| formula | case | method | remark | Ru-Ru bond length (min) [Å] | longest Ru-Ru bond distance [Å] | shortest Ru–C bond length to the adsorbate [Å] | longest surface–adsorbate Ru–C bond [Å] |
|---|---|---|---|---|---|---|---|
| bare (0001)-oriented ruthenium surface | surface Ru atom (bonded to 9 Ru, and to 2 C of the adsorbate; level with the adsorbate-free surface's top heavy atom) beside intact adsorbed HfCp2Me2, coverage 0.99 per nm² | r²SCAN+rVV10 | partly dissociated, with a bond stretched by over 18% | 2.59 | 2.73 | 2.44 | 2.50 |